Computed values

Formula & System & Method & Remark & Log10 of the reaction probability per collision from the gas (300 °C, if the layer doesn't block it) \\
\hline
the reaction MoF6* → MoF5* + F* on Mo(110) precovered with 7.1 F per nm² & 1.12 nm² cell & harmonic transition-state theory on RPBE//rev-vdW-DF2 & the layer rearranges into a higher form than its reference, and a lower one may exist; no saddle, as the path falls straight to the products; further bonds break past the saddle & -6.0 \\
reaction N2H4* → 2 NH2* on Ru(0001) precovered with 1.3 (EtCp) per nm² & A = 1.59 nm² & harmonic transition-state theory on RPBE//rev-vdW-DF2 & any barrier to entering the layer is left out & -3.4 \\
reaction Rh(acac)(cod)* → Rh(cyclo[CH2CH2CHCHCH2CHCHCH])(acac)* + H* on Rh(111) precovered with 2.5 CH3 per nm² & 1.57 nm² cell, acac: acetylacetonate, cod: 1,5-cyclooctadiene & harmonic transition-state theory on RPBE//rev-vdW-DF2 & the search may have missed a lower arrangement of the layer; any barrier to entering the layer is left out; may be too fast, as any rise to the separated fragments isn't counted & -20.0 \\